Calculated properties

| compound | symmetry | functional | remark | result | experimental value |
|---|---|---|---|---|---|
| NaLi3Sr4As4 | P63mc | r2SCAN+rVV10 | - | E_form -1.16 eV atom⁻¹ | - |
| KF2 | C2/m | r2SCAN+rVV10 | without LO-TO splitting | ω_max(Γ) 474 cm-1 | - |
| L12 FeNi3 | - | DFT-PBE | - | largest atomic magnetic moment 2.91 μB; saturation magnetic polarisation Js 1.27 T; magnitude of the spin polarization at the Fermi level 60 %; energy advantage of parallel spin alignment over the best alternative arrangement 59 meV per magnetic atom | ordered moment = 3 μB (for Fe, ordered alloy, approximate value, neutron scattering), saturation magnetisation = 1.257 T (Cu3Au type, ordered, approximate) |
| BaRhPbBi | Cmcm | anisotropic Eliashberg theory in PBEsol | - | Tc (aniso. Eliashberg) 0.8 K | - |
| SrAl2S4 (strontium thioaluminate) | I422 | r2SCAN+rVV10 | - | highest Γ-point phonon frequency without LO–TO splitting 520 cm-1; wavenumber of the most intense Raman band in the 120–400 cm⁻¹ region 373 cm-1; differential Raman cross-section per unit volume of the most intense peak between 120 and 400 cm⁻¹ 516.4 10⁻⁹ per cm and steradian; Raman efficiency summed over all non-longitudinal modes between 120 and 400 cm⁻¹ 821.5 10⁻⁹ per cm and steradian; area of the dominant Raman band in the 120–400 cm⁻¹ window normalised to the whole-spectrum area 59 % | - |
| TlHCO2 (thallium formate) | Pnna | DFT-HSE06 | - | calculated minimum direct energy gap 4.41 eV | - |
| Mg2CoMoO6 | R3 | a learned potential, quasi-harmonic to first order, on a structure that the potential relaxed and DFT didn't | - | mean linear thermal expansivity at 300 K calculated with a machine-learned force field (MLFF) 10.6 10⁻⁶/K; average linear CTE (300–1000 K, MLIP) 12.1 10⁻⁶/K; thermodynamic Grüneisen parameter at 300 K computed with a machine-learned interatomic potential 1.44; constant-volume temperature derivative of pressure at 300 K from a machine-learned force field 4.27 MPa/K; axial thermal expansivity along a at T = 300 K using a machine-learned force field 10.5 10⁻⁶/K; αb (300 K, MLIP) 10.5 10⁻⁶/K | - |
| Ba2BrF2 | P4mm | optB86b-vdW | - | largest atomic magnetic moment 0.06 μB; saturation magnetic polarisation Js 0.08 T; magnitude of the spin polarization at the Fermi level 50 % | - |